Calculated properties

formula  symmetry  system  theory  remark  result
polar orthorhombic (Pca21) ZrO2 with La on 3.12% of the cation sites and V on 3.12% of the cation sites  -  stress-free, one quasi-random Zr30LaVO64 cell, lowest unconstrained path found for polarization reversal in 32 formula units  r2SCAN+rVV10  not checked against measurements  barrier height for polarization switching 12.8 meV per formula unit
bulk diffusion of Cl in Rh  -  -  PBEsol  the same calculation in r2SCAN missed its lab check  migration barrier of the Cl_Rh–V_Rh complex 2.39 eV; migration barrier of the Cl interstitial or interstitialcy 1.51 eV
diamond(111), with one H on each top C atom, after adsorbing 1.1 O per nm²  -  reaction 1/2 O2(g) → O(surface), 0.88 nm^2 surface supercell  RPBE//r2SCAN+rVV10  r2SCAN+rVV10 missed its lab check on metals  cumulative average reaction energy up to this coverage, starting from zero -1.20 eV
AlSc  Pm-3m  He diffusing interstitially, at the highest-energy saddle point for 3D diffusion, He coordinated by 1 Sc and 1 Al  r2SCAN  -  lower vibrational energy ħω of He perpendicular to the migration path (host atoms fixed) 50 meV; upper local-mode energy ħω_⊥ of helium transverse to the path (frozen host) 116 meV
amorphous In-Ga-Zn oxide (In:Ga:Zn = 3:1:2)  -  O atom (neighbours Ga at 1.95 Å (which has 4 O), In at 2.15 Å (5 O), In at 2.17 Å (6 O), Zn at 2.28 Å (4 O); 2.02 Å from the defect) at an O vacancy holding one H (charge -1; as H on metal; the missing O was bonded to 1 In and 2 Zn; nearest metals Zn at 1.8 Å, Zn at 2.0 Å, In at 2.1 Å, In at 3.3 Å and Ga at 3.4 Å)  r2SCAN  such values missed their lab check; a learned potential made the glass; it may ionize in a larger cell; metals trap two of the electrons, and in HSE06 such forms are almost never as stable as charge +1  oxygen-17 quadrupolar coupling C_Q 2.50 MHz; η (EFG) 0.63
rutile GeO2  P42/mnm  Fe on Ge's site, in its lowest form at each charge  HSE06  not checked against measurements  relaxation volume in charge state -1 with the Fermi level at the valence band maximum 4.9 Å3; relaxation volume ΔV_rel of the -1 charge state, Fermi energy at the conduction band edge -3.5 Å3
baddeleyite (zirconium(IV) oxide)  -  C_O-Cl_O, S = 1/2 center of charge -2 and roughly C1 symmetry, on one O site coordinated by 4 Zr at 2.21 Å on average and another by 3 Zr at 2.09 Å on average  PBEsol on HSE06 geometries  -  net unpaired spin on all carbon atoms combined 0.00 electrons; net unpaired spin on all chlorine atoms combined 0.01 electrons; net unpaired spin on all oxygen atoms combined 0.30 electrons; net unpaired spin on all zirconium atoms combined 0.68 electrons
ordered Hf0.5Zr0.5O2  Pc  Sr_Hf-H_i, polar orthorhombic phase, Hf and Zr in alternate (001) planes, charge -1, atom: Sr with 8 O at 2.26 to 3.07 Å, part of the defect  r2SCAN  -  net Bader charge on Sr in the ground state 1.59 e
gaseous FeH  -  name: iron monohydride  binary-encounter-Bethe (BEB) theory on G0W0 levels//ωB97X-D3(BJ)  not checked against measurements  maximum total ionisation cross section by electron impact 5.12 Å²; electron energy at the peak of the ionisation cross section 88 eV
cubic yttrium sesquioxide  Ia-3  Si_Y-H_i, charge +2, on the Y site with 6 O at 2.25 to 2.33 Å, atom: O with 1 H at 0.99 Å, 3 Y at 2.26 to 2.31 Å and 1 O at 2.58 Å, 1.0 Å from the defect  r2SCAN  -  net Bader charge on O in the ground state -1.43 e; shift in the QTAIM atomic charge of O from its value in the defect-free crystal 0.04 e
atomic S on the Mo/Si-terminated tetragonal MoSi2(110) surface  -  S at 1.9 at./nm², strongest binding site  r2SCAN+rVV10 on rescaled rev-vdW-DF2 geometries  the same calculation in rev-vdW-DF2 missed its lab check on pure metals  adsorption energy of S relative to H2S(g) − H2(g) (negative = exothermic) -2.14 eV
amorphous Al2O3 on β-Ga2O3(-201)  -  O vacancy with added 2 H (charge +4; 2.5 Å into the β-Ga2O3 from the interface; nearest its centre are O at 1.6 Å, Ga at 1.8 Å and O at 1.9 Å) in a stack  PBEsol on HSE06 geometries  atoms' shifts narrowly missed their lab check; one small model of the interface; the glass has partly ordered; includes a wider rearrangement of the stack; atoms move off their sites; the passivant doesn't stay bonded at the defect  defect-induced initial-state Ga 2p binding-energy shift for one atom 2.9 Å from the defect center (lower-valued of 2 site types at that distance) 1.04 eV; defect-induced initial-state Ga 2p binding-energy shift for one atom 2.9 Å from the defect center (higher-valued of 2 site types at that distance) 1.22 eV; initial-state O 1s BE with the defect minus that without it, for one atom 2.9 Å from the defect center 1.27 eV; initial-state O 1s BE with the defect minus that without it, for one atom 3.2 Å from the defect center 1.00 eV; defect-induced initial-state Ga 2p binding-energy shift for one atom 3.3 Å from the defect center (lower-valued of 2 site types at that distance) 1.39 eV; defect-induced initial-state Ga 2p binding-energy shift for one atom 3.3 Å from the defect center (higher-valued of 2 site types at that distance) 2.00 eV
adsorbate-free monoclinic HfO2(001) surface  -  ordered monolayer of the phosphonic acid C11H23O3P (R-PO(OH)2 → RPO3H* + H*, R = undec-10-enyl, H* on a surface anion), 3.79 molecules/nm², 1 per cell  rev-vdW-DF2  this kind of calculation missed its lab check; such changes were mostly too negative; the surface may rebuild to a lower form; includes a rearrangement of the surface  coating-induced vacuum level shift without band bending -1.28 eV
zircon-type hafnium(IV) silicate  -  Si_Hf, μ_tot(q = 0) = 0 μB, μ_tot(q = -1) = 1 μB  HSE06  -  offset ΔQ of the potential energy curve minima for charge states 0 and -1 5.05 amu^½ Å; largest atomic displacement between the 0 and -1 charge states 0.44 angstrom
layered hexagonal (held flat) ZnO with Ca on 8.33% of the cation sites  -  clamped to the wurtzite phase's (0001) plane at 0% biaxial strain, one quasi-random Zn44Ca4O48 cell  HSE06 on r2SCAN+rVV10 geometries  not checked against measurements  valence band maximum relative to that of the wurtzite film, aligned at the anions 0.14 eV; CBM relative to the wurtzite film's CBM (anion-aligned) 0.45 eV
(2×1)-reconstructed Si0.5Ge0.5(100) surface with each dimer atom terminated by one hydrogen atom  -  etch step Cl2(g) → Cl (on a further Ge) + Cl (on a further Si), with the surface's Ge-Si parted (the first reaction of Cl2 near the Si-Ge dimer bond of (*GeH)(*Si)2SiH), at a site with one Si that starts bonded to H at 1.49, Si at 2.35, Si at 2.36 and Ge at 2.46 Å, 1.22 nm² cell  r2SCAN+rVV10  one random arrangement of the alloy  zero-point contribution to the activation barrier measured from the adsorbed reactant 0.00 eV; ZPE correction to the transition-state energy relative to the separated reactants 0.01 eV; ZPE correction to the reactant adsorption energy 0.02 eV; zero-point energy difference, product minus isolated reactants 0.03 eV
initially bare Si(100), with buckled dimers (p(2×2)), then modified (added HF: 3.4 per nm²)  -  recoil ejection of H from the surface, kick along the outward normal to the H atom, which has 1 H-Si bond to the surface and lies 0.08 Å below the highest atom, 1.18 nm² cell at 0 K  r2SCAN  -  H–Si distance (bond to the surface, before recoil) 1.49 angstrom; pre-kick Bader charge of the kicked H -0.59 e
Li/B co-doped rocksalt ZnO with 8.33% Li and 8.33% B on the cation sites  -  stress-free, Zn40Li4B4O48 SQS supercell, one configuration  PBEsol  the same calculation in r2SCAN+rVV10 missed its lab check  relative energy (wurtzite phase = 0) 191.7 meV per formula unit
bare NiAl(110)  -  ordered monolayer of the carboxylic acid C12H22O2 (R-COOH → RCOO* + ½ H2, R = undec-10-enyl), 4.33 molecules per nm², 1 per cell  BEEF-vdW on rev-vdW-DF2 geometries  not checked against measurements  reaction energy per molecule relative to the uncoated surface and gas-phase molecules (negative = favorable) -2.12 eV; work function of the bare surface 4.93 eV
InP (indium monophosphide)  -  Be_In-P_In, defect charge -1, Cs point symmetry  HSE06 at r2SCAN's lattice  further local modes may be missing; the cell may be too small  mean bond length d_Be–P from the defect Be to its 4 nearest P atoms (64-atom host supercell, 1×1×1 k-mesh) 2.243 angstrom; average distance between the defect P atom and 3 neighboring P atoms (64-site supercell, single k-point) 2.313 angstrom
Si-O hydrolysis step in acidic wet etching of SiO2 (modeled by the Si(OSiH3)F2-OSiH3 cluster) with aqueous H3O⁺  -  1 additional explicit water molecule(s), etchant 1 mol/L, associative pathway  ωB97M-V/SMD//B3LYP-D4  this method missed its lab check; with so few waters the separated reactants lie too high, so the etchant seems too reactive  Gibbs free energy of the reactant complex relative to the separated reactants at 25 °C 40.1 kJ/mol; relative Gibbs energy of intermediate 1 (adduct, 25 °C, separated reactants = 0) 83.6 kJ/mol; Gibbs free energy of the second transition state (H transfer) relative to the separated reactants at 25 °C 105.3 kJ/mol; ΔG of the second intermediate vs. separated reactants (adduct, 25 °C) 87.8 kJ/mol; Gibbs free energy of the third intermediate (adduct) relative to the separated reactants at 25 °C 88.5 kJ/mol; G(TS3, H transfer) − G(isolated reactants) at 25 °C 100.1 kJ/mol
GaAs (gallium monoarsenide)  -  Pt_Ga, charge -2, spin 1/2, about Cs symmetry, nucleus: As with 4 Ga at 2.45 to 2.48 Å, 6.26 Å from the atom with the most spin, mean of 2 alike  HSE06  the isotropic part lacks core polarization; in a test radical the isotropic part was over 25% off the all-electron value  Fermi contact hyperfine constant of ⁷⁵As 49.3 MHz; axial component T of the As-75 hyperfine tensor (A∥ = a_iso + 2T) 7.77 MHz
rearranged bare C54-TiSi2(001) carrying 30.6 adsorbed F per nm²  -  1.57 nm^2 surface supercell  RPBE//r2SCAN+rVV10  a rebuilt layer, which a real surface needn't reach  Φ 5.40 eV; Φ(modified) − Φ(unmodified) 1.10 eV
hexafluoroacetylacetone (enol) adsorbed on bare wurtzite ZnO(10-10)  -  non-dissociative adsorption, θ = 0.75 nm⁻²  r2SCAN+rVV10  not checked against measurements; at best metastable, as a reacted form is lower in r2SCAN+rVV10  adsorbate binding energy E_b (more negative = stronger binding) -2.02 eV